Calculated properties

Ga2BP3(010) surface (Cm), 10.9-Å-thick slab by r²SCAN → surface energy 0.9 J/m²
TaMoN (Cm), (010) surface, 5.9 Å film by PET-OMAD-S (machine-learned potential) (remark: doubtful: the cells may differ in a second way, such as a distortion that only some of them made, so their differences needn't come from the stated change) → surface energy 2.9 J/m²